the aqueous half-reaction [RuF4(H2O)2] + e⁻ ⇌ [RuF4(H2O)2]⁻ by ωB97M-V/SMD//B3LYP-D4 with 12 explicit outer waters (remark: the method's mean absolute error on like measurements is 0.19 V) -> standard electrode potential relative to the standard hydrogen electrode (SHE) 1.14 V